Computed values

Within PBEsol+DMFT, BiVZr (I4/mmm, #139) (on the lattice of ZrVSb) is found to have a long-time d-shell moment in the paramagnet (maximum over sites) of 0.271 μ_B, a largest instantaneous d-electron local moment of 1.875 μ_B and a quasi-particle mass in units of the bare band mass of 1.234.